Calculated properties

InGaZnO4 quenched into the amorphous state at 270 K ps⁻¹, Ga atom (bonded to 4 O at 1.79 to 1.89 Å) (the lower in coupling of 2 such), defect-free, quenched sample 2 by HSE06 on r2SCAN geometries (remark: such values missed their lab check; a learned potential made the glass) → ⁷¹Ga NMR quadrupolar coupling parameter C_Q 16.4 MHz